Calculated properties

Compound, Space group, Theory, Remark, Mixing enthalpy with respect to C2/m Ba2In2O5 and C2/m Ba2Ga2O5 [meV per atom]
monoclinic Ba2InGaO5, No. 8, WC, doubtful: it includes the strain energy of another functional's geometry, 17.33